decomposition of surface-bound CH3CHC(O)CCHC to surface-bound CH2CHC(O)CCHC and hydrogen adatom on Mo(110)
functional: harmonic transition-state theory on r2SCAN+rVV10//rev-vdW-DF2
remark: the same calculation in rev-vdW-DF2 missed its lab check on barriers
log10(kf/s⁻¹) at 200 °C: 10.9
log10(kf/s⁻¹) at 300 °C: 11.3
log10(kf/s⁻¹) at 400 °C: 11.5
log10 of the reverse rate constant in s⁻¹ at 300 °C, per site at unit coverages: 4.3

CH3CHC(O)CHC* + O* → CH2CHC(O)CHC* + OH* on Ru(0001)
functional: harmonic transition-state theory on optB88-vdW//rev-vdW-DF2
remark: the same calculation in rev-vdW-DF2 missed its lab check on barriers
log10(kf/s⁻¹) at 200 °C, per site at unit coverages: -0.7
log10(kf/s⁻¹) at 300 °C, per site at unit coverages: 1.8
log10(kf/s⁻¹) at 400 °C, per site at unit coverages: 3.5
log10 of the reverse rate constant in s⁻¹ at 300 °C, per site at unit coverages: 4.6